{"formula": "Ga₂RhSr₆", "sg": "P31m", "case": "Vac(Sr)× (11-fold site), supercell size: 27 atoms", "xc": "HSE12s", "mean density of states in a window of roughly ±0.4 eV centred on EF [states/eV per atom]": 0.598}
{"formula": "GaCrTaC", "sg": "P6̄m2", "case": "Vac(Cr)×, supercell size: 32 atoms", "xc": "r2SCAN+rVV10", "mean density of states in a window of roughly ±0.4 eV centred on EF [states/eV per atom]": 0.399, "degree of spin polarisation around EF [%]": 23.37, "total spin moment per cell [μ_B]": 11.17, "max. atomic spin moment ms [μ_B]": 1.937}
{"formula": "Nb₆Si₅", "sg": "C2/c", "case": "Vac(Si)× (next to 8 Nb and 2 Si), supercell size: 44 atoms", "xc": "r2SCAN+rVV10", "mean density of states in a window of roughly ±0.4 eV centred on EF [states/eV per atom]": 0.509}
{"formula": "hexagonal zirconium(II) oxide", "case": "Re(Zr) (3-fold site), substitution level 1/18", "xc": "DFT-PBEsol", "mean density of states in a window of roughly ±0.4 eV centred on EF [states/eV per atom]": 0.253}
{"formula": "Sn₂Ta", "sg": "P3₁12", "xc": "DFT-r2SCAN", "mean density of states in a window of roughly ±0.4 eV centred on EF [states/eV per atom]": 0.401}
{"formula": "CaAl2Si2", "sg": "P63/mmc", "case": "Ge substituting for Si, 1 in 12", "xc": "SOGGA", "mean density of states in a window of roughly ±0.4 eV centred on EF [states/eV per atom]": 0.218}
{"formula": "Al₄Pt₃Co", "sg": "R3", "xc": "r2SCAN+rVV10", "mean density of states in a window of roughly ±0.4 eV centred on EF [states/eV per atom]": 0.509, "alloy formation enthalpy from the P213 parent compounds PtAl and CoAl [meV per atom]": 32.34}
{"formula": "CuSrTeO₆", "sg": "P312", "case": "Oᵢ×, supercell size: 27 atoms", "xc": "r2SCAN+D3(BJ)", "mean density of states in a window of roughly ±0.4 eV centred on EF [states/eV per atom]": 0.191, "degree of spin polarisation around EF [%]": 54.78, "total spin moment per cell [μ_B]": 2.995, "max. atomic spin moment ms [μ_B]": 1.001}
{"formula": "SnV₇", "sg": "I4/mmm", "case": "Nb(V) (8-fold site), substitution level 1/28", "xc": "HSE12s", "mean density of states in a window of roughly ±0.4 eV centred on EF [states/eV per atom]": 0.781}
{"formula": "Zr₄CN", "sg": "I4₁md", "xc": "DFT-r2SCAN", "mean density of states in a window of roughly ±0.4 eV centred on EF [states/eV per atom]": 0.554}
{"formula": "GaAu₄La₂Si₃", "sg": "P4̄m2", "case": "Pb(Si) (4-fold site), substitution level 1/12", "xc": "r2SCAN+rVV10", "mean density of states in a window of roughly ±0.4 eV centred on EF [states/eV per atom]": 0.337}
{"formula": "BiCu₃S₄", "sg": "I4̄2m", "xc": "DFT-PBEsol", "mean density of states in a window of roughly ±0.4 eV centred on EF [states/eV per atom]": 0.578}
{"formula": "VWS₄", "sg": "P3̄m1", "xc": "HSE06+D3(BJ)", "mean density of states in a window of roughly ±0.4 eV centred on EF [states/eV per atom]": 0.074, "degree of spin polarisation around EF [%]": -56.53, "max. atomic spin moment ms [μ_B]": 1.017}
{"formula": "LaNb2Ni9", "sg": "C2/m", "case": "neutral Ni vacancy (10-fold site), 36-atom cell", "xc": "DFT-r2SCAN", "mean density of states in a window of roughly ±0.4 eV centred on EF [states/eV per atom]": 1.071}
{"formula": "Ni₁₄VSi", "sg": "P4/mmm", "xc": "DFT-r2SCAN", "remark": "doubtful", "mean density of states in a window of roughly ±0.4 eV centred on EF [states/eV per atom]": 0.992, "degree of spin polarisation around EF [%]": -60.37, "max. atomic spin moment ms [μ_B]": 0.880}
{"formula": "Sc₂YCaSe₄", "sg": "P2/m", "xc": "DFT (LDA)", "mean density of states in a window of roughly ±0.4 eV centred on EF [states/eV per atom]": 0.522}
{"formula": "Ru2Ni", "sg": "Cmcm", "case": "Au substituting for Ni, 1 in 12", "xc": "SG4", "mean density of states in a window of roughly ±0.4 eV centred on EF [states/eV per atom]": 1.119}
{"formula": "Nb₈As₃P₅", "sg": "Cmm2", "case": "Vac(Nb)× (site 3 of 5), supercell size: 32 atoms", "xc": "DFT-PBEsol", "mean density of states in a window of roughly ±0.4 eV centred on EF [states/eV per atom]": 0.441}
{"formula": "AuO", "sg": "C2/c", "xc": "DFT-HSE06", "remark": "doubtful: the average over energy may be far from the value at the Fermi level itself, and can even change the other way", "mean density of states in a window of roughly ±0.4 eV centred on EF [states/eV per atom]": 0.087}
{"formula": "Zn₈V", "sg": "I4/mmm", "xc": "vdW-DF2", "mean density of states in a window of roughly ±0.4 eV centred on EF [states/eV per atom]": 0.489, "degree of spin polarisation around EF [%]": 17.93, "max. atomic spin moment ms [μ_B]": 1.356}
{"formula": "AuPt", "sg": "P4/nmm", "case": "Au(Pt)×, supercell size: 36 atoms", "xc": "MS-PBEl", "mean density of states in a window of roughly ±0.4 eV centred on EF [states/eV per atom]": 0.822}
{"formula": "sudovikovite (platinum(IV) selenide)", "case": "Mg(Pt), 16.7% Mg substitution", "xc": "rVV10", "mean density of states in a window of roughly ±0.4 eV centred on EF [states/eV per atom]": 0.350}
{"formula": "NiNa₂KO₂", "sg": "I4/mmm", "xc": "optB88-vdW", "mean density of states in a window of roughly ±0.4 eV centred on EF [states/eV per atom]": 0.453, "degree of spin polarisation around EF [%]": -97.70, "max. atomic spin moment ms [μ_B]": 0.714}
{"formula": "Ru₂YGeP", "sg": "I4mm", "case": "Cu(Ru), substitution level 1/10", "xc": "r2SCAN+rVV10", "mean density of states in a window of roughly ±0.4 eV centred on EF [states/eV per atom]": 0.409}
{"formula": "In₄La₃Ge", "sg": "I4/mcm", "case": "Vac(In)×, supercell size: 32 atoms", "xc": "DFT-r2SCAN", "mean density of states in a window of roughly ±0.4 eV centred on EF [states/eV per atom]": 0.626}
{"formula": "CrW₃CN₃", "sg": "P3m1", "case": "Cr(W)× (site 2 of 3), supercell size: 32 atoms", "xc": "DFT-r2SCAN", "mean density of states in a window of roughly ±0.4 eV centred on EF [states/eV per atom]": 0.533}
{"formula": "ZnCo₂ScGe₂", "sg": "P3̄m1", "case": "Ni(Co), substitution level 1/12", "xc": "r2SCAN+rVV10", "mean density of states in a window of roughly ±0.4 eV centred on EF [states/eV per atom]": 0.607}
{"formula": "La2Zn3Ga4Sn", "sg": "C222", "case": "Li substituting for Ga (site 2 of 3), 1 in 12", "xc": "DFT-r2SCAN", "mean density of states in a window of roughly ±0.4 eV centred on EF [states/eV per atom]": 0.297}
{"formula": "Cu₃AsS₄", "sg": "P4̄3m", "xc": "DFT (LDA)", "mean density of states in a window of roughly ±0.4 eV centred on EF [states/eV per atom]": 0.419}
{"formula": "IrTa₂B₂", "sg": "P4/mbm", "case": "Vac(Ir)×, supercell size: 30 atoms", "xc": "DFT-PBEsol", "mean density of states in a window of roughly ±0.4 eV centred on EF [states/eV per atom]": 0.455}
{"formula": "Nb₂HfSnS₈", "sg": "P2/m", "case": "Vac(Nb)× (site 1 of 2), supercell size: 24 atoms", "xc": "optB86b-vdW", "remark": "doubtful: the cell, or its vacuum, may be too small for this result", "mean density of states in a window of roughly ±0.4 eV centred on EF [states/eV per atom]": 0.470}
{"formula": "Ti₁₂Zr₆O", "sg": "R3̄m", "xc": "DFT-r2SCAN", "mean density of states in a window of roughly ±0.4 eV centred on EF [states/eV per atom]": 1.074}